* AlCl3, substitutional Zn on the Al site in a sheet, 1 in 8: r²SCAN+rVV10 substitutional energy 4.1 eV